Computed values

crystal	space group	case	functional	surface energy [J/m²]
W2MoAu2Si5	P4/nmm	(001) surface, another cut	r2SCAN meta-GGA	1.12